Computed values

Compound; Case; Functional; Remark; Result
loss of one H atom from adsorbed CHNH to the Co/Si-terminated CoSi2(110) surface, leaving CNH* and H*; -; optB88-vdW//rev-vdW-DF2; the same calculation in rev-vdW-DF2 missed its lab check; activation barrier from the adsorbed reactant 1.48 eV
reaction Ru(dmpd)2* → Ru(CH3C(CH)CHC(CH2)CH3)(dmpd)* + H* on Ru(0001) precovered with 7.5 NH per nm²; 1.59 nm² cell, dmpd: 2,4-dimethylpentadienyl; RPBE//rev-vdW-DF2; "the barrier may be too high, as the path starts above the reactants' lowest state; the reactant is unbound in this method, so this means little"; activation barrier from the adsorbed reactant 1.46 eV
reaction CH* → C* + H* on Al/Sc-terminated Al3Sc(111) precovered with 14.6 N per nm²; 1.16 nm² surface supercell; optB88-vdW//rev-vdW-DF2; "the same calculation in rev-vdW-DF2 missed its lab check on clean surfaces' barriers; the surface itself rearranges; the layer rearranges into a lower form than its reference; the layer has a lower arrangement that the search missed; the barrier may be too high, as the path starts above the reactants' lowest state; counts from the reactant's rearranged layer; may include a further rebuilding of the surface"; activation barrier from the adsorbed reactant 1.90 eV
the reaction CH3CHO* → CH3CO* + H* on Al-terminated RuAl(100); -; optB88-vdW//rev-vdW-DF2; the same calculation in rev-vdW-DF2 missed its lab check; "activation barrier from the adsorbed reactant 0.70 eV; energy of the transition state relative to the gas-phase reactant -1.11 eV"
Si₂Cl₆* → SiCl₂SiCl₃* + Cl* on O-precovered, Si-terminated tetragonal MoSi₂(112) (9.7 O/nm²); A = 1.24 nm²; rev-vdW-DF2; "this method missed its lab check on clean surfaces' barriers; the surface itself rearranges; the layer rearranges into a lower form than its reference; the layer has a lower arrangement that the search missed; counts from the reactant's rearranged layer; the search may have missed a lower arrangement of the layer; may include a further rebuilding of the surface; the barrier may be too low, as DFT didn't follow the whole path"; "activation barrier from the adsorbed reactant 1.09 eV; reverse activation barrier from the separately adsorbed products 2.26 eV"
*IrH(CO) → *Ir(CO) + *H over Ir(111); -; optB88-vdW//rev-vdW-DF2; the same calculation in rev-vdW-DF2 missed its lab check; activation barrier from the adsorbed reactant 0.31 eV
reaction Hdmap* → dmap* + H* on Si-terminated NiSi2(111); Hdmap: 1-dimethylamino-2-propanol, dmap: 1-dimethylamino-2-propoxide; r²SCAN+rVV10//rev-vdW-DF2; the same calculation in rev-vdW-DF2 missed its lab check; "activation barrier from the adsorbed reactant 0.54 eV; energy of the transition state relative to the gas-phase reactant -0.69 eV"
the reaction Ti(NH)I2* → Ti(HI)NI* on N/Ti-terminated TiN(100); -; optB88-vdW//rev-vdW-DF2; the same calculation in rev-vdW-DF2 missed its lab check; activation barrier from the adsorbed reactant 2.84 eV
reaction Rh(cod)(Cp)* → Rh(Cp)* + cod* on Rh(111); cod: 1,5-cyclooctadiene; r²SCAN+rVV10//rev-vdW-DF2; "the same calculation in rev-vdW-DF2 missed its lab check; DFT didn't follow the whole path; the slab's lower magnetic state isn't used"; "activation barrier from the adsorbed reactant 1.81 eV; energy of the transition state relative to the gas-phase reactant -0.12 eV"
the reaction Al(Me-amd)(CH3)2* → Al(CH3)2* + Me-amd* on Al/Co-terminated CoAl(110); Me-amd: N,N'-dimethylacetamidinate; optB88-vdW//rev-vdW-DF2; "the same calculation in rev-vdW-DF2 missed its lab check; a bond is so stretched that an adsorbate may be little more than its pieces; the barrier may be far too high, as the path may not begin at the reactant's lowest pose"; activation barrier from the adsorbed reactant 0.34 eV
the reaction Ti(CH3CH(CH3)O)2* → Ti(CH3CH(CH3)O)* + CH3CH(CH3)O* on Al-terminated Al3Ti(110); -; rev-vdW-DF2; "this method missed its lab check; the program warned about an electronic state"; activation barrier from the adsorbed reactant 1.13 eV
the reaction SiF4* → SiF3* + F* on Mo(111); -; r²SCAN+rVV10//rev-vdW-DF2; "the same calculation in rev-vdW-DF2 missed its lab check; DFT didn't follow the whole path"; "activation barrier from the adsorbed reactant 0.07 eV; energy of the transition state relative to the gas-phase reactant -0.42 eV"
the reaction SiCl3OH* → SiCl3* + OH* on Si-terminated tetragonal WSi2(112); -; rev-vdW-DF2; "this method missed its lab check; the saddle is mainly another motion than the bond's breaking"; "activation barrier from the adsorbed reactant 0.63 eV; energy of the transition state relative to the gas-phase reactant 0.09 eV"
*CH2CH → *C2H2 + *H on theta-CuAl2(001) (Al-terminated); -; rev-vdW-DF2; this method missed its lab check; activation barrier from the adsorbed reactant 1.22 eV
loss of one H atom from adsorbed CH3CH(CH3)NH to the Ni/Si-terminated NiSi(111) surface, leaving CH3CH(CH3)N* and H*; -; r²SCAN+rVV10//rev-vdW-DF2; the same calculation in rev-vdW-DF2 missed its lab check; activation barrier from the adsorbed reactant 0.77 eV
splitting of CHCC* into CH* and C2* on the TaSi2(10-12) surface with silicon as the outermost layer; -; rev-vdW-DF2; "this method missed its lab check; the surface itself rearranges"; activation barrier from the adsorbed reactant 1.44 eV
loss of one H atom from adsorbed CH3N(CH2)CH2CH2N(CH3)CH3 to the Al/Ni-terminated NiAl(110) surface, leaving CH3N(CH)CH2CH2N(CH3)CH3* and H*; -; optB88-vdW//rev-vdW-DF2; the same calculation in rev-vdW-DF2 missed its lab check; activation barrier from the adsorbed reactant 0.74 eV
the reaction CH2* → CH* + H* on Al/Ir-terminated IrAl(110); -; rev-vdW-DF2; this method missed its lab check; activation barrier from the adsorbed reactant 0.59 eV
splitting of Nb(CH3O)2* into Nb(CH3O)* and CH3O* on the NbSi2(10-12) surface with silicon as the outermost layer; -; r²SCAN+rVV10//rev-vdW-DF2; "the same calculation in rev-vdW-DF2 missed its lab check; the saddle has no imaginary mode on a rigid slab"; activation barrier from the adsorbed reactant 0.13 eV
acac* → CH3CCHC(CH3)O* + O* on Al/Rh-terminated RhAl(110); acac: acetylacetonate; RPBE//rev-vdW-DF2; -; activation barrier from the adsorbed reactant 0.47 eV